Relaxed structures from a DFT study of a regular Ga-O bond near the interface of amorphous SiO2 on β-Ga2O3(-201)

They can include metastable forms and reference structures, such as a clean host or a free molecule. Learned potentials proposed many of the starting structures, and made any amorphous part.

A reaction's end (Ga60H2O157Si33), relaxed in HSE06:
252
Lattice="10.5862 0 0 0.3246 10.5813 0 0 0 27.0751" pbc="T T T"
Ga 4.105 6.843 0.298
Ga 7.997 0.603 0.372
Ga 10.258 2.907 0.661
Ga 1.756 4.772 0.692
O 9.777 1.127 0.846
O 3.507 5.175 0.826
O 5.82 7.186 0.91
O 8.044 9.409 0.896
O 1.424 3.036 1.112
O 8.973 6.558 1.058
O 2.072 0.33 1.214
Ga 6.376 8.848 1.329
O 10.77 8.895 1.268
O 6.936 1.649 1.402
O 3.036 8.005 1.378
O 4.111 2.387 1.481
O 6.286 4.484 1.464
O 5.134 10.117 1.533
O 9.06 3.879 1.577
O 0.826 5.992 1.681
Ga 4.551 4.096 2.211
Ga 0.147 0.085 2.279
Ga 5.313 1.222 2.335
Ga 7.433 3.242 2.297
Ga 6.571 6.112 2.333
Ga 9.031 8.464 2.268
Ga 2.47 2.103 2.405
Ga 1.483 7.553 2.423
Ga 3.521 9.615 2.418
Ga 9.683 5.476 2.543
O 7.196 8.012 2.972
O 0.779 1.535 3.302
O 1.703 9.316 3.326
O 9.519 10.061 3.251
O 2.967 3.692 3.388
O 7.943 5.332 3.449
O 5.064 5.687 3.379
O 10.03 7.291 3.415
O 3.472 0.751 3.458
O 5.775 2.878 3.453
O 6.361 0.105 3.63
O 8.527 2.28 3.644
O 10.714 4.383 3.723
O 4.533 8.539 3.671
O 2.314 6.535 3.781
Ga 8.028 0.609 4.16
Ga 10.219 2.689 4.194
Ga 1.835 4.824 4.234
Ga 4.036 6.877 4.261
Ga 6.187 9.053 4.252
Ga 1.533 9.411 5.222
Ga 3.401 0.929 5.303
Ga 5.582 3.074 5.261
Ga 7.762 5.221 5.29
Ga 9.924 7.312 5.281
O 7.271 3.548 5.85
O 1.016 7.76 5.84
O 3.206 9.831 5.833
O 5.085 1.4 5.86
O 9.453 5.64 5.878
O 0.045 0.026 6.004
O 7.886 0.707 6.034
O 6.569 6.404 6.019
O 8.716 8.5 5.984
O 2.249 2.131 6.086
O 10.085 2.805 6.062
O 4.427 4.244 6.082
O 1.667 4.909 6.096
O 3.836 7.018 6.099
O 6.009 9.154 6.071
Ga 9.379 10.027 7.018
Ga 6.085 0.35 7.107
Ga 0.682 1.552 7.071
Ga 8.288 2.455 7.055
Ga 2.876 3.668 7.111
Ga 10.489 4.542 7.106
Ga 5.039 5.784 7.092
Ga 2.061 6.661 7.08
Ga 7.187 7.914 7.089
Ga 4.214 8.79 7.108
O 9.485 1.214 8.064
O 6.759 1.876 8.136
O 8.928 3.947 8.149
O 3.253 5.41 8.116
O 0.511 6.084 8.117
O 5.428 7.539 8.076
O 2.652 8.2 8.082
O 7.603 9.669 8.059
O 4.831 10.355 8.078
O 1.079 3.313 8.154
O 10.39 8.949 8.245
O 1.677 0.48 8.319
O 6.081 4.718 8.32
O 8.236 6.807 8.279
O 3.902 2.612 8.367
Ga 9.916 7.28 8.834
Ga 3.358 0.942 8.934
Ga 5.584 3.054 8.94
Ga 7.761 5.146 8.904
Ga 1.492 9.382 8.86
Ga 9.341 1.332 9.897
Ga 5.244 7.647 9.935
Ga 7.414 9.798 9.925
Ga 0.926 3.424 10.03
Ga 3.099 5.51 9.969
O 6.966 8.073 10.371
O 9.121 10.255 10.402
O 4.789 5.955 10.476
O 0.397 1.765 10.575
O 2.607 3.863 10.607
O 4.095 8.886 10.573
O 5.923 0.38 10.686
O 9.78 7.321 10.69
O 1.271 9.409 10.693
O 3.14 1.133 10.758
O 5.59 3.21 10.806
O 7.632 5.2 10.774
O 1.988 6.749 10.757
O 10.333 4.584 10.916
O 8.311 2.319 11.189
Ga 7.93 7.074 11.633
Ga 10.162 9.171 11.629
Ga 0.45 6.187 11.69
Ga 2.656 8.343 11.717
Ga 5.73 4.891 11.786
Ga 4.637 10.391 11.798
Ga 1.468 0.671 11.887
Ga 6.422 1.798 11.874
Ga 3.532 2.757 11.986
Ga 8.742 4.155 11.97
O 8.579 8.684 12.498
O 10.37 0.167 12.637
O 6.349 6.42 12.637
O 2.943 9.979 12.641
O 4.767 1.51 12.749
Ga 9.118 1.425 12.835
O 4.184 4.366 12.815
O 0.651 7.859 12.834
O 5.705 9.209 12.84
O 1.924 2.279 12.917
O 8.938 5.967 12.941
O 1.389 5.142 12.999
O 3.61 7.245 12.984
O 7.479 0.757 13.164
O 6.973 3.683 13.162
O 9.675 3.102 13.308
Ga 3.072 5.635 13.541
Ga 7.342 9.573 13.583
Ga 0.828 3.518 13.713
Ga 5.349 7.608 13.667
H 5.245 0.769 14.213
Si 8.352 6.595 14.406
Si 0.5 7.889 14.466
O 7.305 7.853 14.513
Si 6.975 3.862 14.814
O 5.686 0.214 14.903
O 9.707 7.255 15.04
O 0.827 9.385 14.955
O 1.596 6.859 15.058
O 7.767 5.257 15.153
O 0.75 4.165 15.427
O 4.803 7.345 15.389
H 5.298 10.426 15.436
O 7.619 2.54 15.529
O 5.476 3.973 15.475
O 3.131 5.172 15.612
O 9.217 0.394 15.659
Si 1.484 5.487 15.926
Si 0.454 10.448 16.107
O 1.147 1.131 16.317
O 3.216 2.817 16.432
Si 4.166 4.12 16.387
Si 8.104 1.304 16.45
Si 4.885 8.082 16.772
O 3.966 9.453 16.842
O 6.932 0.438 17.155
O 6.403 8.55 17.161
Si 2.113 2.014 17.306
O 0.941 5.902 17.364
O 0.484 9.562 17.445
O 8.987 1.833 17.688
O 4.483 4.629 17.898
O 4.273 7.197 17.999
Si 6.765 9.802 18.114
O 3.053 1.089 18.218
O 8.07 4.169 18.214
O 1.295 2.947 18.347
Si 3.822 10.142 18.322
O 9.159 6.431 18.716
Si 4.879 5.942 18.802
O 6.479 6.162 18.814
Si 0.192 6.269 18.75
Si 8.472 2.761 18.882
Si 0.989 9.211 18.935
O 5.35 10.111 18.906
Si 7.901 5.496 19.119
O 7.968 9.448 19.139
O 2.575 9.472 19.126
O 0.783 7.656 19.271
O 7.127 2.182 19.581
Si 0.637 3.465 19.744
O 0.574 5.076 19.75
O 9.724 2.877 19.889
O 10.55 10.078 19.853
O 4.317 5.901 20.319
Si 9.018 9.774 20.33
O 7.9 5.017 20.661
Si 6.989 1.562 21.08
O 1.424 3.07 21.07
O 8.14 0.449 21.159
O 5.536 0.895 21.313
O 9.139 8.537 21.36
O 3.358 10.291 21.732
Si 4.411 5.601 21.929
Si 7.316 4.373 22.031
O 7.36 2.756 22.093
Si 4.171 0.832 22.176
O 3.571 2.31 22.16
O 5.749 4.73 22.164
Si 2.367 3.348 22.344
O 3.054 4.808 22.339
O 0.926 8.793 22.555
Si 9.872 8.649 22.803
Si 2.198 9.793 22.819
O 4.54 6.889 22.906
O 8.284 4.935 23.182
O 1.218 0.603 23.275
O 9.326 10.002 23.519
O 9.367 7.342 23.613
O 4.562 0.543 23.716
O 1.509 3.102 23.721
O 3.087 9.208 24.026
Si 8.29 6.232 24.145
O 6.757 6.668 24.238
Si 0.958 1.724 24.384
Si 5.243 7.198 24.369
O 5.551 8.78 24.629
O 9.968 1.607 24.739
Si 4.425 9.906 24.65
Si 9.029 0.26 24.898
O 7.708 0.752 25.649
O 8.712 5.806 25.625
O 4.31 6.696 25.57
O 1.711 1.412 25.795
O 9.935 9.72 25.934
O 4.099 10.452 26.137
O 0.229 7.238 26.307
O 1.809 9.37 26.323
Si 2.273 0.157 26.665
O 10.707 4.641 26.715
Si 0.378 8.784 26.698
Si 9.791 6.048 26.779

A reaction's end (Ga60H2O157Si33), relaxed in HSE06:
252
Lattice="10.5862 0 0 0.3246 10.5813 0 0 0 27.0751" pbc="T T T"
Ga 4.114 6.878 0.301
Ga 8.007 0.636 0.374
Ga 10.273 2.937 0.66
Ga 1.765 4.808 0.696
O 9.787 1.16 0.849
O 3.516 5.213 0.84
O 5.83 7.225 0.913
O 8.055 9.446 0.912
O 1.441 3.068 1.11
O 8.97 6.572 1.06
O 2.079 0.351 1.208
Ga 6.385 8.886 1.333
O 10.772 8.914 1.279
O 6.951 1.687 1.407
O 3.051 8.041 1.386
O 4.124 2.428 1.484
O 6.3 4.524 1.468
O 5.147 10.158 1.534
O 9.081 3.908 1.589
O 0.841 6.025 1.694
Ga 4.564 4.138 2.214
Ga 0.163 0.123 2.276
Ga 5.327 1.262 2.333
Ga 7.447 3.281 2.298
Ga 6.589 6.151 2.333
Ga 9.041 8.51 2.287
Ga 2.484 2.145 2.406
Ga 1.496 7.591 2.425
Ga 3.533 9.656 2.414
Ga 9.698 5.514 2.545
O 7.206 8.052 2.982
O 0.793 1.576 3.3
O 1.717 9.357 3.327
O 9.536 10.105 3.26
O 2.98 3.734 3.394
O 5.081 5.731 3.386
O 10.04 7.332 3.423
O 3.484 0.792 3.456
O 5.789 2.921 3.453
O 7.959 5.374 3.453
O 6.373 0.148 3.634
O 8.539 2.325 3.652
O 0.142 4.428 3.736
O 4.544 8.587 3.678
O 2.328 6.584 3.794
Ga 8.04 0.653 4.16
Ga 10.233 2.732 4.191
Ga 1.851 4.869 4.24
Ga 4.052 6.923 4.266
Ga 6.199 9.098 4.257
Ga 1.56 9.458 5.22
Ga 3.424 0.979 5.299
Ga 5.6 3.128 5.258
Ga 7.782 5.275 5.292
Ga 9.95 7.362 5.289
O 7.288 3.603 5.849
O 3.229 9.883 5.84
O 5.104 1.454 5.861
O 9.47 5.695 5.889
O 1.039 7.815 5.856
O 0.072 0.073 6
O 7.904 0.757 6.034
O 6.597 6.465 6.027
O 8.743 8.552 5.997
O 2.273 2.187 6.076
O 10.105 2.855 6.062
O 4.448 4.302 6.08
O 1.688 4.966 6.106
O 3.863 7.077 6.11
O 6.034 9.209 6.078
Ga 8.31 2.512 7.048
Ga 9.405 10.082 7.013
Ga 6.107 0.408 7.107
Ga 0.712 1.601 7.055
Ga 2.902 3.72 7.109
Ga 10.511 4.601 7.112
Ga 5.063 5.843 7.091
Ga 2.085 6.719 7.097
Ga 7.214 7.975 7.097
Ga 4.241 8.848 7.117
O 9.512 1.257 8.047
O 6.783 1.934 8.133
O 1.109 3.363 8.145
O 8.946 4.008 8.143
O 3.286 5.466 8.122
O 0.526 6.151 8.126
O 5.465 7.604 8.095
O 2.684 8.26 8.101
O 7.628 9.735 8.073
O 4.856 10.41 8.085
O 1.7 0.539 8.318
O 6.106 4.782 8.308
O 8.253 6.882 8.307
O 10.406 9.014 8.267
O 3.926 2.664 8.365
Ga 3.386 0.993 8.949
Ga 5.608 3.119 8.929
Ga 7.781 5.209 8.9
Ga 9.936 7.345 8.858
Ga 1.514 9.444 8.861
Ga 9.382 1.38 9.864
Ga 7.433 9.902 9.931
Ga 0.984 3.464 10.014
Ga 3.168 5.569 9.976
Ga 5.315 7.716 9.953
O 7.017 8.183 10.447
O 4.849 6.027 10.494
O 9.147 10.318 10.457
O 0.426 1.819 10.584
O 2.655 3.923 10.605
O 5.933 0.459 10.711
O 2.048 6.824 10.726
O 9.808 7.4 10.729
O 4.206 8.957 10.652
O 1.308 9.456 10.702
O 3.138 1.179 10.76
O 5.626 3.33 10.781
O 10.4 4.676 10.836
O 7.669 5.303 10.774
O 8.386 2.456 11.068
Ga 0.533 6.239 11.656
Ga 7.969 7.131 11.678
Ga 2.71 8.419 11.693
Ga 10.202 9.213 11.671
Ga 8.826 4.209 11.848
Ga 5.759 4.972 11.843
Ga 1.517 0.719 11.889
Ga 6.403 1.956 11.872
Ga 4.682 10.505 11.883
Ga 3.535 2.85 12.015
O 8.641 8.685 12.648
O 10.416 0.212 12.654
Ga 9.204 1.531 12.704
O 4.763 1.629 12.73
O 6.381 6.547 12.662
O 2.981 10.03 12.661
O 4.19 4.473 12.838
O 0.69 7.856 12.847
O 1.935 2.332 12.915
O 8.964 5.934 12.933
O 7.545 0.923 12.956
O 1.423 5.176 12.969
O 3.624 7.31 12.96
O 6.921 3.689 13.131
O 5.756 9.395 13.111
O 9.704 3.192 13.238
Ga 7.492 9.806 13.494
Ga 3.07 5.722 13.601
Ga 5.313 7.705 13.644
Ga 0.849 3.569 13.707
Si 8.538 6.312 14.486
Si 0.598 7.815 14.481
Si 6.977 3.693 14.804
O 7.437 7.527 14.758
O 1.752 6.793 15.024
O 0.891 9.292 15.001
O 9.876 7.034 15.074
O 7.957 4.97 15.172
O 7.294 10.351 15.25
O 7.495 2.314 15.44
O 0.77 4.175 15.424
O 4.815 7.371 15.358
O 5.51 3.949 15.501
H 6.358 10.396 15.463
O 9.248 0.247 15.671
O 3.177 5.088 15.696
H 7.327 7.797 15.687
Si 1.551 5.45 15.965
Si 0.455 10.358 16.148
Si 7.867 0.959 16.321
O 1.174 1.017 16.372
O 3.271 2.677 16.437
Si 4.199 3.997 16.424
Si 4.792 8.025 16.791
O 3.838 9.341 16.939
O 6.328 8.491 17.182
Si 2.155 1.903 17.33
O 6.659 0.459 17.419
O 0.975 5.931 17.363
O 0.458 9.434 17.467
O 8.776 1.623 17.561
O 4.225 7.031 17.942
O 4.494 4.471 17.951
O 8.047 4.055 18.151
Si 6.621 9.712 18.244
O 3.047 0.986 18.302
O 1.349 2.902 18.319
Si 3.715 10.013 18.426
O 9.107 6.336 18.613
Si 10.722 6.198 18.729
Si 8.404 2.598 18.752
Si 4.867 5.825 18.793
O 6.463 6.059 18.777
Si 0.886 9.117 18.982
Si 7.883 5.37 19.065
O 5.206 9.851 19.066
O 7.856 9.306 19.209
O 2.458 9.384 19.23
O 0.671 7.568 19.345
O 7.084 2.161 19.595
O 9.705 2.695 19.72
Si 0.584 3.36 19.681
O 0.471 4.968 19.689
O 10.437 10.007 19.855
O 4.307 5.859 20.308
Si 8.922 9.698 20.365
O 7.906 4.936 20.621
Si 6.955 1.541 21.081
O 1.334 3.027 21.054
O 8.065 0.39 21.174
O 5.493 0.885 21.308
O 9.076 8.481 21.413
O 3.322 10.259 21.731
Si 4.393 5.555 21.916
Si 7.31 4.335 22.007
O 3.51 2.281 22.114
O 7.349 2.72 22.109
O 5.741 4.697 22.142
Si 4.127 0.813 22.16
Si 2.309 3.32 22.301
O 3.02 4.771 22.299
O 0.891 8.768 22.564
Si 9.841 8.624 22.832
Si 2.166 9.766 22.82
O 4.515 6.836 22.906
O 8.266 4.932 23.156
O 1.188 0.578 23.279
O 9.306 9.988 23.539
O 4.507 0.544 23.708
O 1.478 3.087 23.699
O 9.351 7.326 23.663
O 3.057 9.183 24.028
Si 8.266 6.204 24.15
O 6.733 6.639 24.256
Si 0.942 1.713 24.375
Si 5.223 7.182 24.356
O 5.533 8.771 24.576
Si 4.399 9.889 24.632
O 9.953 1.608 24.74
Si 9.01 0.266 24.902
O 8.692 5.764 25.631
O 4.293 6.715 25.576
O 7.692 0.768 25.655
O 1.707 1.41 25.784
O 9.918 9.745 25.958
O 4.09 10.425 26.13
O 10.783 7.255 26.305
O 1.794 9.373 26.33
Si 2.268 0.157 26.657
O 10.715 4.666 26.723
Si 0.359 8.797 26.705
Si 9.771 6.055 26.773
